Calculated properties

CaMgSb [I4/mmm], (100) surface, 6.6 Å film by hybrid DFT (HSE06) -> computed band gap 0.00 eV
Nb3WMo2 [Cm] by DFT (r2SCAN) -> density of states within about 0.2 eV of the Fermi level 0.596 states/eV per atom
BaCoGa$_6$ [P4/mmm, No. 123] by PBEsol+DMFT -> largest lasting moment of a d shell in the paramagnet 0.278 μB, largest instantaneous moment of a d shell 1.377 μB
Ga$_4$Al$_3$Sb$_7$ [R3, No. 146] by DFT (r2SCAN) -> lattice constant a 11.51 Å, lattice constant c 10.66 Å
GaGeSb [R-3m], neutral H interstitial, 24-atom cell by DFT (r2SCAN) -> density of states within about 0.4 eV of the Fermi level 0.169 states/eV per atom
Co$_8$Pt$_3$ [C2/m, No. 12] by PET-OMat-S (machine-learned potential) -> shear modulus (Hill average) 90.53 GPa, Young's modulus (Hill average) 212.0 GPa, highest zone-centre vibration of the computed cell 232.6 cm⁻¹, Poisson's ratio (Hill average) 0.171, longitudinal speed of sound in a polycrystal 4.187 km/s, transverse speed of sound in a polycrystal 2.638 km/s
Hg$_2$Zn$_4$SeTe$_5$ [Cm, No. 8], neutral antisite tellurium on the mercury sublattice (next to 2 Se and 2 Te), 36-site supercell, all Δμ = 0 relative to the elemental phases by DFT (LDA) -> formation energy 1.76 eV
Ti$_4$AgAl$_5$ [P4/mmm, No. 123], (110) facet, 6.0-Å-thick slab by DFT (PBEsol) -> density of states within about 0.2 eV of the Fermi level 1.051 states/eV per atom
ordered In$_{0.6}$Ga$_{0.4}$Te [I4/mmm, No. 139], (110) facet, 12.1-Å-thick slab by r²SCAN+SOC (remark: doubtful: it includes the strain energy of another functional's geometry) -> surface energy 0.18 J/m²
CrRu$_5$Si$_4$ [P4/mmm, No. 123] by PET-OMat-S (machine-learned potential) (remark: not the ground state) -> lowest optical phonon at the zone centre (negative if imaginary) 61.82 cm⁻¹
germanium disulphide [I$\bar{4}$2d, No. 122], copper replacing germanium, 1/10 substitution by hybrid DFT (HSE06) -> computed widest gap near the Fermi level 2.477 eV, computed gap between filled and empty levels 0.210 eV, net spin moment of the cell 1 μB, largest spin moment on one atom 0.121 μB [observed: undoped GeS2 (phase not stated): band gap = 3.4 eV]
Cd5STe4 [Cm] by mBEEF -> computed widest gap near the Fermi level 1.075 eV, computed gap between filled and empty levels 1.075 eV
Zr$_4$N$_5$ [C2/m, No. 12], (001) facet, 13.6-Å-thick slab by hybrid DFT (HSE06) -> density of states within about 0.2 eV of the Fermi level 0.184 states/eV per atom
Ge$_5$SeS$_5$ [P1, No. 1] by hybrid DFT (HSE06) (remark: doubtful: it includes the strain energy of another functional's geometry) -> formation energy -0.10 eV per atom
RbBaHgBi [F$\bar{4}$3m, No. 216], (110) facet, 11.9-Å-thick slab by hybrid DFT (HSE06) -> computed smallest direct gap 1.252 eV
ordered Sc$_{0.75}$Al$_{0.25}$N [P$\bar{4}$3m, No. 215] by DFT (LDA) -> volume 12.9 Å³ per atom